Computed values

DFT (PBEsol) predicts that the (100) facet of MnP-type platinum monogermanide in Pnma, no. 62 (11.4 Å film) (remark: doubtful) has a near-Fermi-level density of states (DOS, window half-width ≈ 0.2 eV) of 0.307 states/eV per atom.
SevenNet-l3i5 (machine-learned potential) predicts that BaZrAl4Ge4 in P2/m, no. 10 (remark: doubtful: it relaxed to a cell whose proportions differ from the given one's by over 8%) has a bulk modulus of 66 GPa.